Calculated properties

Calculations on a MgGa$_{2}$/ZnO (10$\bar{1}$0) Schottky junction with r²SCAN with HSE06 band edges (remark: this method failed its lab check) yield a Schottky barrier height for electrons of -0.04 eV and a Schottky barrier height for holes of 2.54 eV.